DFT results

Calculations on MgGe$_2$Zn$_2$O$_5$ in R3m, no. 160 with r2SCAN yield a heat of formation of -1.39 eV per atom.
With vdW-DF-cx, we obtain for zhangpeishanite (BaFCl) (+2.4% [001]/[110] shear strain) an elastic strain energy of 0.763 meV/atom and a shearing stress (τ) of 0.447 GPa.
Calculations on ordered Mg$_{0.5}$Cd$_{0.25}$Zn$_{0.25}$O in P$\bar{4}$2m, no. 111 with MGGAC yield a hole eff. mass (directional harmonic avg.) of 0.927 m_e.
With EAM (force field), we obtain for Ti$_2$Ag in I4/mmm, no. 139 (uniaxial strain ε = -2% along [100]) a V/N of 17.8 Å³ per atom.